Q: What does r²SCAN+rVV10 give for the (110) surface of RhBi4 (Ia-3d)?
A: The work function is 4.20 eV.

Task: estimate the r²SCAN result for trigonal NiCu2Be3(10-13) surface (P-3m1, No. 164) (no spin).
Answer: work function 4.85 eV

Q: What does r²SCAN give for rhombohedral Y5Zr2N6F2(0001) surface (R-3m, No. 166)?
A: The work function is 2.67 eV.

Task: estimate the r²SCAN result for the (0001) surface of Pt2Ti13N12 (R-3m).
Answer: work function 4.31 eV

Task: estimate the r²SCAN+rVV10 result for the (310) surface of Gd5IrTe4 (I4/m).
Answer: work function 3.26 eV

Q: What does GGA-PBEsol give for the (120) surface of Ti2TaO2N (Amm2)?
A: The work function is 3.74 eV.

Q: What does r²SCAN+rVV10 give for tetragonal La2Pt2In(201) surface (P4/mbm, No. 127)?
A: The work function is 3.15 eV.

Q: What does r²SCAN give for orthorhombic YPd(001) surface (Pnma, No. 62)?
A: The work function is 3.19 eV.

Q: What does GGA-PBEsol give for orthorhombic Nd2NiIn(101) surface (Cmcm, No. 63) (no spin)?
A: The work function is 3.44 eV.

Task: estimate the r²SCAN+rVV10 result for the (110) surface of Os2WAl (Fm-3m).
Answer: work function 5.16 eV

Q: What does r²SCAN give for the (001) surface of Nb4WSiB2 (I4/mcm)?
A: The work function is 4.48 eV.

Task: estimate the r²SCAN result for the (010) surface of Sc3Ni (Pnma) (no spin).
Answer: work function 3.07 eV

Q: What does r²SCAN give for tetragonal NbAg(102) surface (P4/nmm, No. 129)?
A: The work function is 4.11 eV.

Q: What does r²SCAN give for orthorhombic ZrRhGe(210) surface (Pnma, No. 62)?
A: The work function is 4.38 eV.

Q: What does r²SCAN give for hP16-tungsten triboride(10-11) surface?
A: The work function is 5.70 eV.

Q: What does r²SCAN give for the (210) surface of MgAlGe (Pnma)?
A: The work function is 4.19 eV.